Si$_7$C (space group Pmm2, No. 25), on the lattice of Ge7C / GFN1-xTB (tight binding) (remark: without LO-TO splitting) / highest-frequency Γ mode without LO–TO splitting 512 1/cm
GdGaAl3 (space group I4mm) / HSE03 (remark: without LO-TO splitting) / highest-frequency Γ mode without LO–TO splitting 369 1/cm
Cd$_4$SnTe$_5$ (space group I4/mmm, No. 139) / r2SCAN meta-GGA (remark: without LO-TO splitting) / highest-frequency Γ mode without LO–TO splitting 124 1/cm
NiSn$_2$ (space group I4/mcm, No. 140) / GGA-PBEsol (remark: without LO-TO splitting) / highest-frequency Γ mode without LO–TO splitting 186 1/cm
HfNb$_3$Ga$_2$N$_2$ (space group P3m1, No. 156) / GGA-PBEsol (remark: without LO-TO splitting) / highest-frequency Γ mode without LO–TO splitting 569 1/cm
Pt5GaP (space group P4/mmm), -1.5% uniaxial strain along [110] / GGA-PBEsol (remark: without LO-TO splitting) / highest-frequency Γ mode without LO–TO splitting 368 1/cm
B20 PtAl (space group P2$_1$3, No. 198), -1.6% biaxial strain in the (111) plane / GGA-PBEsol (remark: without LO-TO splitting) / highest-frequency Γ mode without LO–TO splitting 360 1/cm
TiTaCu$_2$ (space group P$\bar{6}$m2, No. 187) / GGA-PBEsol (remark: without LO-TO splitting) / highest-frequency Γ mode without LO–TO splitting 245 1/cm
Ba4Pt2ZnCuSb4 (space group Imm2), -1% uniaxial strain along [001] / PET-OMat-S (machine-learned potential) (remark: without LO-TO splitting) / highest-frequency Γ mode without LO–TO splitting 176 1/cm
ReIr$_5$ (space group Cmmm, No. 65), +3% biaxial strain in the (001) plane, other dimensions held / GGA-PBEsol (remark: without LO-TO splitting) / highest-frequency Γ mode without LO–TO splitting 180 1/cm
ZnCrF$_6$ (space group R$\bar{3}$, No. 148) / MACE-MPA-0 (machine-learned potential) (remark: without LO-TO splitting) / highest-frequency Γ mode without LO–TO splitting 567 1/cm
GdTeCl (space group P4/nmm, No. 129) / r2SCAN meta-GGA (remark: without LO-TO splitting) / highest-frequency Γ mode without LO–TO splitting 264 1/cm
Al3B2P3As2 (space group R3m), -0.75% biaxial strain in the (0001) plane / r2SCAN meta-GGA (remark: without LO-TO splitting) / highest-frequency Γ mode without LO–TO splitting 743 1/cm
BaSrGe$_4$P$_4$ (space group P2/m, No. 10) / r²SCAN+rVV10 (remark: without LO-TO splitting) / highest-frequency Γ mode without LO–TO splitting 310 1/cm
TiAl3-type VPd$_3$ / SevenNet-l3i5 (machine-learned potential) (remark: without LO-TO splitting) / highest-frequency Γ mode without LO–TO splitting 228 1/cm
Zr$_8$Fe$_3$Ge (space group P422, No. 89) / GGA-PBEsol (remark: without LO-TO splitting) / highest-frequency Γ mode without LO–TO splitting 243 1/cm